We ran GGA-PBE on LaPtP (space group I41md) and found that its density is 9.45 g/cm3, its decomposition energy (negative if stable) is -105 meV atom⁻¹, its crystal binding energy relative to isolated atoms is 5.82 eV per atom and its electronic DOS g(EF) is 0.47 per eV per atom.
When MnPd₃ (space group P6₃/mmc, no. 194) is calculated with GGA-PBE, the density is 10.27 g/cm3, the decomposition energy (negative if stable) is 24 meV atom⁻¹, the crystal binding energy relative to isolated atoms is 3.95 eV per atom and the electronic DOS g(EF) is 1.08 per eV per atom.